With HSE06, we obtain for Pr3SbSe3 (R3c) (remark: 4f levels left out) a theoretical energy gap of 0.9 eV.

With r²SCAN, we obtain for CmZnPO (No. 166) an equilibrium crystal shape (ECS) elongation of 1, a flatness of the Wulff construction of 1.29, a surface area fraction of the dominant form on the equilibrium crystal shape of 70 %, a ⟨γ⟩_Wulff of 0.65 J/m^2, an energy of formation for a particle 5 nanometres in size of -1.864 eV per atom and an ECS sphericity of 0.84.